{"compound": "otherwise H-covered Si(110)", "system": "reaction CH3* + H* → CH4(g) (recombinative desorption) at two top atoms that face each other across a trough (Ge-CH3 and Ge-H), 1.25 nm² cell", "method": "HSE06-D3(BJ)//r2SCAN+rVV10", "remark": "r2SCAN+rVV10 missed its lab check on barriers; a state with two lone dangling bonds may have a lower, spin-polarized form", "activation barrier from the start of the path [eV]": 2.48, "Ea,rev (from adsorbed products) [eV]": 1.21}
{"compound": "otherwise clean GaN(10-10)", "system": "reaction H* + H* → H2(g) (recombinative desorption) at two bonded surface atoms (Sc-H and N-H), 1.32 nm² cell", "method": "RPBE//r2SCAN+rVV10", "remark": "r2SCAN+rVV10 missed its lab check on barriers", "activation barrier [eV]": 0.80, "Ea,rev (from adsorbed products) [eV]": 0.40, "overall barrier height, largest energy difference between any state and a later, higher one, counting desorption [eV]": 0.80}
{"compound": "adsorbate-free InAs(110)", "system": "etch step (*AsF)(*F)2InF → the surface without it + InF3(g) (InF3 leaving; once the site has reacted with 3 F2), A = 1.57 nm² per surface cell", "method": "RPBE//r2SCAN+rVV10", "remark": "not checked against measurements; it's only for a move to another site; the saddle covers only part of the step; the saddle may be that of another motion", "activation barrier [eV]": 0.39, "reverse activation barrier relative to the adsorbed products [eV]": 0.40, "maximum energy climb along the path through desorption, from any state to a later one [eV]": 0.89}
{"compound": "monoclinic HfO2(-111) ALD starting surface with 2.3 terminal hydroxyls and 2.3 bridging hydroxyls (OH) per nm²", "system": "reaction O-Ti(OiPr)3* + H2O → O-Ti(OH)(OiPr)2* + iPrOH (co-reactant's ligand exchange; following O-H* + Ti(OiPr)4 → O-Ti(OiPr)3* + iPrOH; the grafted Ti is bonded to two O of the surface), lateral cell area of 1.31 nm²", "method": "r2SCAN+rVV10", "remark": "this method missed its lab check on barriers; the barrier may be largely the molecule's release from another site", "barrier height referenced to the adsorbed state [eV]": 1.55, "ETS − E(separated reactants) [eV]": 0.24, "Ea,rev (from adsorbed products) [eV]": 0.09}
{"compound": "α-cristobalite SiO2(101) with 4.9 single silanols per nm²", "system": "reaction O-AlEt2* + OH → O-AlEt(OH)* + Et (ligand's substitution by a radical; following O-H* + AlEt3 → O-AlEt2* + C2H6; the grafted Al is bonded to one O and one OH of the surface), 1.63 nm² cell", "method": "r2SCAN+rVV10", "remark": "not checked against measurements; the surface has already gained unpaired spins", "barrier height referenced to the adsorbed state [eV]": 0.06}
{"compound": "β-Si3N4(0001) with 6.0 NH2 and 6.0 NH per nm²", "system": "etch step (*N)2Si(OH)2 + HF(g) → (*N)SiF(OH)2 + *NH (HF breaking the Si-N back bond; once the site has reacted with 1 H2O; the site also has a dative bond to *NH2), 1.50 nm² cell", "method": "HSE06-D3(BJ)//r2SCAN+rVV10", "remark": "r2SCAN+rVV10 missed its lab check on barriers; a higher saddle may lie on the way; a lower path may exist; includes the relief of any strain from the step before", "E_act (adsorbed reactants → TS) [eV]": 1.41, "energy of the transition state with respect to the infinitely separated reactants [eV]": 0.61}
{"compound": "clean Y2O3(111) slab with the bixbyite structure", "system": "ligand transfer O* + BF3 → O-BF2* + F*, which hands F to a top Y atom (originally bonded to 5 O), A = 1.94 nm² per surface cell", "method": "rev-vdW-DF2//r2SCAN+rVV10", "remark": "not checked against measurements; the ligand ends on another atom", "E(TS) − E(adsorbed state) [eV]": 0.43, "ETS − E_separated reactants [eV]": -2.19, "activation barrier in the reverse direction [eV]": 0.49}
{"compound": "adsorbate-free MgO(100)", "system": "etch step CF3I(g) → CF3 (on 2 Mg and 1 O) + I (on 2 Mg), with the surface's Mg-O parted (CF3I breaking its C-I bond), 1.41 nm² slab model", "method": "rev-vdW-DF2//r2SCAN+rVV10", "remark": "not checked against measurements; a lower path may exist", "E_act (adsorbed reactants → TS) [eV]": 2.02, "energy of the transition state with respect to the infinitely separated reactants [eV]": 1.68, "backward activation energy Ea,b [eV]": 2.95, "overall barrier height (largest energy of any state relative to any preceding state) [eV]": 2.02}
{"compound": "otherwise clean 2×2 reconstruction of the InP(111)A face", "system": "reaction AsH3(g) + CH3* → AsH2* + CH4(g) (exchange with a surface group; the molecule's H atom bonds to the surface group's C atom, and the rest of the molecule stays on the surface) at a surface In atom, H on an adjacent P, 1.80 nm² surface cell", "method": "HSE06-D3(BJ)//r2SCAN+rVV10", "remark": "not checked against measurements", "barrier height referenced to the adsorbed state [eV]": 0.84, "ETS − E(separated reactants) [eV]": 0.25, "Ea,rev (from adsorbed products) [eV]": 1.70}
{"compound": "otherwise uncovered (110) surface of GaSb", "system": "reaction PH2* → PH* + H* (decomposition of an adsorbed fragment; the group's H moves to a surface Sb atom that is three or more bonds from its site, and its P atom bonds to a surface Ga atom that is two bonds from its site) at two bonded surface atoms (Ga-PH2 and Sb-H), lateral cell area of 1.58 nm²", "method": "rev-vdW-DF2//r2SCAN+rVV10", "remark": "r2SCAN+rVV10 missed its lab check on barriers; the surface rearranged as it relaxed", "activation barrier [eV]": 1.56, "ΔE‡_rev [eV]": 0.17}
{"compound": "amorphous Al2O3 with 7.2×10¹⁴ OH/cm²", "system": "reaction O-H* + SiMe3(NMe2) → O-SiMe3* + HNMe2 (first ligand exchange), lateral cell area of 1.11 nm²", "method": "rev-vdW-DF2//r2SCAN+rVV10", "remark": "r2SCAN+rVV10 missed its lab check on barriers; one patch of a glass that a learned potential made; the barrier may be largely the molecule's release from another site; the saddle may be that of another motion", "Ea, largest rise from a local minimum to a saddle point [eV]": 0.72, "E_rev‡, largest minimum-to-saddle rise [eV]": 1.29}
{"compound": "otherwise clean Ge(111)-(2×2) with adatoms", "system": "reaction CH3* + H* → CH4(g) (recombinative desorption) at an adatom and the nearest rest atom (Ge-CH3 and Sn-H), lateral cell area of 1.66 nm²", "method": "rev-vdW-DF2//r2SCAN+rVV10", "remark": "r2SCAN+rVV10 missed its lab check on barriers", "activation barrier [eV]": 1.83, "Ea,rev (from adsorbed products) [eV]": 2.40}
{"compound": "Ge(100)-(2×1), with one Cl on each dimer atom", "system": "etch step (*Ge)2(*GeCl)GeCl + HF(g) → (*Ge)2GeClF + *GeHCl (HF breaking the Ge-Ge dimer bond), 1.28 nm² cell", "method": "HSE06-D3(BJ)//r2SCAN+rVV10 with a ωB97M-V cluster correction", "remark": "r2SCAN+rVV10 missed its lab check on barriers", "E_act (adsorbed reactants → TS) [eV]": 1.65, "overall barrier height (largest energy of any state relative to any preceding state) [eV]": 1.65}
{"compound": "H-terminated Si(100)-(2×1) (one H per dimer atom)", "system": "etch step (*Si)2(*SiH)SnH + H(g) → (*Si)(*SiH)SnH2 + *Si• (H• breaking the Sn-Si back bond, from the Sn side; Sn in place of the reacting Si atom), 1.18 nm² slab model", "method": "r2SCAN+rVV10", "remark": "this method missed its lab check on barriers; for an etchant aimed at that atom, though a free one may go elsewhere; no saddle was found; semilocal DFT tends to lower or remove radicals' barriers", "energy barrier measured from the path's initial state [eV]": 0.00}
{"compound": "adsorbate-free In0.5Ga0.5As(110)", "system": "etch step *GaBr + HBr(g) → *GaBr-Br + H (on 1 As), where Br is shared with Ga (HBr splitting its H-Br bond; once the site has reacted with 1 HBr), 1.46 nm² slab model", "method": "r2SCAN+rVV10", "remark": "not checked against measurements; a barrierless path may exist; a higher saddle may lie on the way; the alloy is an ordered stand-in; the molecule first splits at other atoms; the saddle covers only a later part of the step", "energy barrier measured from the path's initial state [eV]": 0.94, "energy of the transition state with respect to the infinitely separated reactants [eV]": -0.50}
{"compound": "otherwise uncovered (110) surface of AlAs", "system": "reaction H2(g) + CH3* → H* + CH4(g) (exchange with a surface group; the molecule's H atom bonds to the surface group's C atom, and the rest of the molecule stays on the surface) at a surface Al atom, H on an adjacent As, 1.36 nm² surface cell", "method": "RPBE//r2SCAN+rVV10", "remark": "not checked against measurements", "barrier height referenced to the adsorbed state [eV]": 1.24, "ETS − E(separated reactants) [eV]": 1.30, "Ea,rev (from adsorbed products) [eV]": 1.23, "overall barrier height, largest energy difference between any state and a later, higher one, counting desorption [eV]": 1.30}
{"compound": "bare RuO2(110)", "system": "etch step NF3(g) → F (on 1 Ru) + NF2 (on 1 Ru) (NF3 breaking its N-F bond), 1.18 nm² cell", "method": "rev-vdW-DF2//r2SCAN+rVV10", "remark": "not checked against measurements; its electronic state is in doubt; r2SCAN+rVV10's magnetism here may be an artefact", "E(TS) − E(adsorbed state) [eV]": 0.07, "ETS − E_separated reactants [eV]": -0.63, "activation barrier in the reverse direction [eV]": 1.96, "highest overall barrier between any state and a later state on the energy profile [eV]": 0.07}
{"compound": "TiO2 termination of the clean tetragonal SrTiO3(001) surface", "system": "etch step *TiCl + HCl(g) → *TiCl-Cl + H (on 1 O) (HCl splitting its H-Cl bond; once the site has reacted with 1 HCl), A = 1.21 nm² per surface cell", "method": "RPBE//r2SCAN+rVV10", "remark": "not checked against measurements; a higher saddle may lie on the way; the saddle covers only a later part of the step; the saddle may be that of another motion", "E(TS) − E(adsorbed state) [eV]": 0.28, "ETS − E_separated reactants [eV]": -0.04}
{"compound": "unpassivated clean InSb(110) surface", "system": "reaction Ga(CH3)3(g) → Ga(CH3)2* + CH3* (dissociative adsorption; Ga(CH3)2 goes to the Sb atom and CH3 to the In atom) at two bonded surface atoms (bare In and bare Sb), lateral cell area of 1.80 nm²", "method": "HSE06-D3(BJ)//r2SCAN+rVV10", "remark": "r2SCAN+rVV10 missed its lab check on barriers", "barrier height referenced to the adsorbed state [eV]": 0.26, "ETS − E(separated reactants) [eV]": -0.54, "ΔE‡_rev [eV]": 0.61, "energetic span δE, max(Ej − Ei) with state j after state i [eV]": 0.26}
{"compound": "rutile-TiO2(110), adsorbate-free", "system": "reaction H2O → OH* + H* (dissociative adsorption), lateral cell area of 1.15 nm²", "method": "rev-vdW-DF2//r2SCAN+rVV10", "remark": "r2SCAN+rVV10 missed its lab check on barriers; sensitive to the slab's thickness", "barrier height referenced to the adsorbed state [eV]": 0.20, "ETS − E(separated reactants) [eV]": -0.77, "ΔE‡_rev [eV]": 0.28}
{"compound": "Al2SiO5 glass", "system": "reaction Al-O + HCl → Al-Cl + H-O of one molecule with one Al-O bond, at one representative 1.81 Å Al–O bond, attacked Al coordinated by 4 O, leaving O by 1 Si and 2 Al at 112° and 122° to that bond", "method": "PBE0-D3(BJ) on r2SCAN+rVV10 geometries", "remark": "barely checked against measurements; a learned potential made the glass; other bonds change too; probably about 0.2 eV too low, to judge by coupled cluster on molecules; the search is unsure in glasses with a metal; includes the molecule's move from another atom, where it may react more easily", "activation energy relative to the molecule's lowest-energy state next to the bond [eV]": 2.10}
{"compound": "Ta2O5 glass", "system": "reaction Ta-O + CH3OH → Ta-OCH3 + H-O of one molecule with one Ta-O bond, a single typical 2.11 Å bond between the attacked Ta (bound to 6 O) and the leaving O (bound to 3 Ta, angles to the bond 104° and 127°)", "method": "PBE0-D3(BJ) on r2SCAN+rVV10 geometries", "remark": "barely checked against measurements; a learned potential made the glass; other bonds change too; probably about 0.2 eV too low, to judge by coupled cluster on molecules; the search is unsure in glasses with a metal; the attacked bond doesn't fully break", "activation energy relative to the molecule's lowest-energy state next to the bond [eV]": 0.76}
{"compound": "Si2N2O glass", "system": "reaction Si-O + H2S → Si-SH + H-O of one molecule with one Si-O bond, for one representative 1.61 Å Si–O bond, attacked Si coordinated by 1 O and 3 N, leaving O by 2 Si, Si–O–Si angle 163°", "method": "PBE0-D3(BJ) on r2SCAN+rVV10 geometries", "remark": "barely checked against measurements; a learned potential made the glass; other bonds change too; probably about 0.2 eV too low, to judge by coupled cluster on molecules; the highest of 2 saddles; includes the molecule's move from another atom, where it may react more easily; a higher saddle may lie on the way", "activation energy relative to the molecule's lowest-energy state next to the bond [eV]": 2.52}
{"compound": "amorphous SiO_x (x = 1.75) in a supercell of composition Si40O70", "system": "reaction Si-Si + NH3 → Si-NH2 + H-Si of one molecule with one Si-Si bond, at the bond with the lowest TS energy found", "method": "r2SCAN+rVV10", "remark": "barely checked against measurements; the glass is a bond-switching model; probably about 0.2 eV too low, to judge by coupled cluster on molecules", "activation energy relative to the molecule's lowest-energy state next to the bond [eV]": 2.01}